| crystal | symmetry | case | functional | remark | result |
|---|---|---|---|---|---|
| LuOs2AlC | Cmcm | - | r2SCAN | - | highest magnetic moment on any atom 0.05 μB; magnetization 0.04 T; abs((N_↑ − N_↓)/(N_↑ + N_↓)) at E_F 6 % |
| La2Au | Pnma | (100) surface | PBE | - | surface energy 0.85 J m⁻² |
| YPb3 (221) | Pm-3m | - | PBE | - | surface energy 0.43 J m⁻² |
| CdSc2O4 | Fd-3m | - | r2SCAN | - | ΔH_f -3.11 eV per atom |
| Hf2N2Te | Immm | - | r2SCAN+rVV10 | - | ΔH_f -1.68 eV per atom |
| Zr Σ7(21-30) with Cu and Ni | - | - | PBE | - | grain boundary energy (GBE) -0.500 J m⁻²; ΔE_seg -1.43 eV per solute; GB expansion 0.508 Å |
| Tm3Cu4Sn4 (20-1) | C2/m | - | r2SCAN | on (20−1), nearest to Sn and Tm | r2SCAN activation energy for dissociation of adsorbed NH3 1.21 eV; r2SCAN final-state (FS) energy of NH3 split into neighbouring adsorbates -0.54 eV; NH3 dissociation TS energy (r2SCAN) -0.07 eV |
| CaAgSi | Imm2 | - | r2SCAN | - | net spin moment 0.00 μ_B/atom |
| Cu2O, doped with 10^16.1 cm⁻³ Li, grown at 890 °C with anion share 1 | - | - | HSE06 with PBEsol spin-orbit and vibrational shifts | - | acceptor level E_A 0.145 eV |
| Cu2HfBr6 | C2/m | - | rev-vdW-DF2 | - | ΔH_f -0.90 eV per atom |
| BaAuGa3 (103) | I4mm | - | r2SCAN | - | surface energy 0.76 J m⁻² |
| BaPd2P2 (113) | P4/mmm | - | r2SCAN | - | work function φ 3.26 eV |